| Formula | Symmetry | Case | Theory | Ionization potential [eV] |
|---|---|---|---|---|
| Pb3STe2 | P-3m1 | (10-10) surface, 3.9 Å film | HSE03 | 4.39 |